HSE06 run on (100) ordered CuIn0.5Al0.5Te2 surface (I-42m, no. 121), film thickness 9.1 Å finished: E_surf = 0.52 J/m2
r²SCAN run on Pt6Ag5 (C2/m), (100) surface, 22.1 Å film finished: E_surf = 1.80 J/m2
r²SCAN run on (10-10) ZrNiAuAl surface (P-3m1, no. 164), film thickness 3.7 Å finished: E_surf = 2.15 J/m2
r²SCAN+rVV10 run on (010) MgVO3 surface (Cmcm, no. 63), film thickness 10.1 Å finished: E_surf = 0.98 J/m2